{"formula": "α-cristobalite SiO2(101) with a single-silanol density of 4.9 nm⁻²", "case": "band of the O-H stretch of weakly hydrogen-bonded OH bonded to Si (the lower in wavenumber of 2 such; one mode per cell) at the reacting site after the step Hf-O-H* + ZrCl4 → Hf-O-ZrCl3* + HCl (earlier: HfCl4 binds at O-H and loses Cl as HCl, then H2O replaces the grafted group's Cl with OH, releasing HCl (three times)), supercell cross-section 1.6 nm²", "xc": "r2SCAN+rVV10", "remark": "the product may have lower forms", "bond length averaged over the stretching bonds [angstrom]": 0.971, "Cartesian harmonic force constant k coupling the two atoms along their bond [eV/Å²]": 45.1, "H-bond contact distance between H and Cl [angstrom]": 2.37}
{"formula": "bare Ir(111)", "case": "Ga atom (in C2H6Ga; bonded to 2 C, and to 3 Ir of the surface) of the adsorbed product of the step GaMe3 → GaMe2* + Me*, coverage 0.98 per nm²", "xc": "r2SCAN ΔSCF on r2SCAN+rVV10 geometries", "remark": "not checked against measurements; the product may have lower forms", "core-level Ga 2p3/2 binding-energy shift (relative to Ga bonded to 3 C in gaseous GaMe3, after adding the adsorbate-free surface's work function) [eV]": -1.70, "initial-state part of the Ga 2p3/2 shift (relative to Ga bonded to 3 C in gaseous GaMe3, after adding the adsorbate-free surface's work function) [eV]": 1.38, "final-state (screening) part of the Ga 2p3/2 shift (relative to Ga bonded to 3 C in gaseous GaMe3, after adding the adsorbate-free surface's work function) [eV]": -3.08}